DFT results

* NiGe(001) surface (space group No. 129), 14.4 Å film: DFT-PBEsol (remark: doubtful) DOS within ~0.2 eV of E<sub>F</sub> 0.501 states/eV per atom
* Mn3Ga2Al2, (100) film, about 8 Å thick (on the ordered crystal's own axes), with Tl for the outermost Al: HISS calculated energy gap 0.00 eV